Computed values

* ordered CdS0.25Se0.75 [R3m, rhombohedral], -1% (0001) biaxial strain: Stillinger-Weber (force field) energy relative to the unstrained cell 2.041 meV/atom, mean in-plane stress, positive in tension -1.230 GPa